HSE06@PBE predicts that Sn2HfSiO8 [R3m] has a calculated band-gap energy of 4.72 eV.
DFT-r2SCAN predicts that Ru₂Co₂NiSi₁₀ [No. 160] ((0001) plane strained biaxially by +2%) has a lattice constant a of 3.849 Å, a cell parameter along the c axis of 48.44 Å, a ρ_calc of 5.287 g/cc, an average distance from each atom to its closest neighbor of 2.340 Å, a shortest Si–neighbor distance in the first coordination shell of 2.250 Å and a longest Si bond length in the first coordination shell of 2.734 Å.